## Nb₅Ru₃ in #123
DFT-PBEsol results
average volume per atom: 16 Å^3/atom

## CoNi₂B in #1
DFT (r2SCAN) results
average volume per atom: 9 Å^3/atom

## La₃Au₃Al₅Ga in #8
DFT-PBEsol results
average volume per atom: 22 Å^3/atom

## KScSe2 in P-3m1
DFT (r2SCAN) results
average volume per atom: 26 Å^3/atom

## B₃AlNAs₂P in #38
MACE-MPA-0 (machine-learned potential) results
average volume per atom: 13 Å^3/atom

## U₂PN₂ in #164
DFT-PBEsol results
average volume per atom: 16 Å^3/atom

## vacancy-ordered double perovskite Rb₂HfCl₆
r²SCAN+rVV10 results
average volume per atom: 28 Å^3/atom

## RuPt₅Pd₄ in #123
DFT-PBEsol results
average volume per atom: 15 Å^3/atom

## GeHfO₃ in #160
DFT (r2SCAN) results
average volume per atom: 14 Å^3/atom

## TaMnRh₆ in #123
DFT (r2SCAN) results
average volume per atom: 14 Å^3/atom

## ordered Cd₀.₅Zn₀.₅S in #122
vdW-DF-cx results
average volume per atom: 23 Å^3/atom

## SrIrCoB₂ in #119
DFT-PBEsol results
average volume per atom: 15 Å^3/atom